Computed values

At the PBE level, Sr2CdAlBi4 in I-4m2 (-4.5% biaxial strain in the (001) plane, other dimensions held) shows a nearest-neighbor distance averaged over all atoms of 3.149 Å, a shortest Bi–X distance (X in the first shell) of 2.979 Å and a d_max from Bi to its first coordination shell of 3.422 Å. At the PBEsol level, Pb2HfRuO6 in I4mm (cell parameters taken from Pb2HfZrO6) shows a nearest-neighbor distance averaged over all atoms of 2.124 Å and a Ru-site bond length averaged over the 6 nearest neighbours of 2.030 Å. At the PBE level, In2GaAs3 in Imm2 (strained +6.75% in shear between [001] and [100]) shows a nearest-neighbor distance averaged over all atoms of 2.539 Å, a shortest In–X distance (X in the first shell) of 2.632 Å and a d_max from In to its first coordination shell of 2.695 Å. According to PBE, YScInN3 in I4mm ((110) in-plane biaxial strain of +4.5%, no out-of-plane cell relaxation) has a nearest-neighbor distance averaged over all atoms of 2.278 Å, a shortest Sc–X distance (X in the first shell) of 2.181 Å and a d_max from Sc to its first coordination shell of 2.476 Å. At the PBEsol level, Au5Cu3Sn8 in P2/m (+2% strain along [001], no Poisson relaxation) shows a nearest-neighbor distance averaged over all atoms of 2.715 Å, a shortest Au–X distance (X in the first shell) of 2.608 Å and a d_max from Au to its first coordination shell of 2.922 Å. At the PBE level, ordered PdPtSe0.5S0.5Te in P3m1 (cell parameters taken from Pd2Ni2SeSTe2) shows a nearest-neighbor distance averaged over all atoms of 2.622 Å and a Pt-site bond length averaged over the 8 nearest neighbours of 2.656 Å. According to PBE+D3(BJ), tungstia in Ama2 (cell parameters taken from CrO3) has a nearest-neighbor distance averaged over all atoms of 1.766 Å and a W-site bond length averaged over the 4 nearest neighbours of 1.802 Å. According to r2SCAN+D3(BJ), BiSbSeTe2 in Cm ((001) in-plane biaxial strain of +4.5%, no out-of-plane cell relaxation) has a nearest-neighbor distance averaged over all atoms of 2.988 Å, a shortest Te–X distance (X in the first shell) of 2.974 Å and a d_max from Te to its first coordination shell of 3.247 Å. At the PBE level, Ti2NbAl5 in Pmm2 (-3% biaxial strain in the (100) plane, other dimensions held) shows a nearest-neighbor distance averaged over all atoms of 2.718 Å, a shortest Al–X distance (X in the first shell) of 2.685 Å and a d_max from Al to its first coordination shell of 2.897 Å. At the PBE level, PtRu5 in Pmmm (cell parameters taken from PtNi5) shows a nearest-neighbor distance averaged over all atoms of 2.529 Å and a Ru-site bond length averaged over the 12 nearest neighbours of 2.553 Å. At the PBE+D3(BJ) level, Tl2SbBi in P4/mmm (cell parameters taken from In2SbBi) shows a nearest-neighbor distance averaged over all atoms of 3.425 Å and a Tl-site bond length averaged over the 12 nearest neighbours of 3.431 Å. According to r2SCAN, NbTi3Si2Ge2 in Pmm2 ((001) in-plane biaxial strain of +1.6%, no out-of-plane cell relaxation) has a nearest-neighbor distance averaged over all atoms of 2.724 Å, a shortest Si–X distance (X in the first shell) of 2.709 Å and a d_max from Si to its first coordination shell of 2.985 Å. According to PBE, Ca2ZnO3 in Immm ((001) in-plane biaxial strain of +3.6%, no out-of-plane cell relaxation) has a nearest-neighbor distance averaged over all atoms of 2.314 Å, a shortest O–X distance (X in the first shell) of 2.282 Å and a d_max from O to its first coordination shell of 2.467 Å. At the PBE level, Na3CuI4 in R-3m (on the lattice of Ag3CuI4) shows a nearest-neighbor distance averaged over all atoms of 3.000 Å and a Na-site bond length averaged over the 6 nearest neighbours of 3.083 Å. At the PBE level, ordered Ge0.25Si0.75 in P2/m (+1% strain along [100], no Poisson relaxation) shows a nearest-neighbor distance averaged over all atoms of 2.383 Å, a shortest Si–X distance (X in the first shell) of 2.348 Å and a d_max from Si to its first coordination shell of 2.456 Å. At the PBE+D3(BJ) level, ZrSe2 in P-3m1 (on the lattice of PtSe2) shows a nearest-neighbor distance averaged over all atoms of 2.590 Å and a Zr-site bond length averaged over the 6 nearest neighbours of 2.590 Å.